First-principles data

Substitutional Mo on the Nb site in ferroelectric lithium metaniobate (R3c) (substituted fraction x = 1/8) was studied in GGA-PBEsol (remark: doubtful), where its largest spin moment on one atom equals 0.607 μB.
trigonal ordered Sn₀.₅Ge₀.₂₅Si₀.₂₅ (P3m1) was studied in GGA-PBE, where its lattice constant a equals 4.283 Å, its lattice constant c equals 7.245 Å, its density equals 4.879 g/cm³, its mean distance to the nearest neighbour equals 2.611 Å and its shortest distance between two atoms other than H equals 2.567 Å.
monoclinic CoPdSi₂ (P2₁) was studied in GGA-PBEsol, where its lattice constant a equals 4.591 Å, its lattice constant b equals 4.612 Å, its lattice constant c equals 4.604 Å, its density equals 7.551 g/cm³, its mean distance to the nearest neighbour equals 2.379 Å and its β of the conventional cell equals 91.81 °.
Within WC, sylvite (muriate of potash) is found to have a theoretical smallest direct gap of 5.218 eV. In the lab, KCl (Fm-3m) shows a band gap of 8.4 eV (rocksalt).